First-principles data

formula	system	functional	remark	result
reaction Rh(CH2CHCH2)(CO)* → Rh(CO)* + CH2CHCH2* on Al/Rh-terminated RhAl(110) precovered with 4.9 AlCl per nm²	simulation cell of 1.01 nm² in the surface plane	rev-vdW-DF2	this method puts whole depositions too far uphill; an adsorbed state may be short-lived	reaction energy at infinite separation of the adsorbed species -0.48 eV
reaction N2* → 2 N* on Al-terminated NiAl(100)	-	RPBE//rev-vdW-DF2	not checked against measurements	reaction energy at infinite separation of the adsorbed species -1.93 eV
α-AlF3(01-12) plus one AlF3 unit	ligand transfer F* + TiCl4 → Cl* + TiFCl3, which hands Cl to the added Al atom (originally bonded to 5 F; already with 2 Cl in place of as many F), lateral cell area of 1.92 nm²	HSE06-D3(BJ)//r²SCAN+rVV10	not checked against measurements; other bonds change too	energy of the adsorbed products relative to the separated reactants, before desorption -1.21 eV
reaction Hf(N(CH3)2)3(Cp)* → Hf(CH3NCH2)(N(CH3)2)2(Cp)* + H* on Hf/N-terminated HfN(100)	-	RPBE//rev-vdW-DF2	this method puts whole depositions too far uphill	reaction energy at infinite separation of the adsorbed species -1.12 eV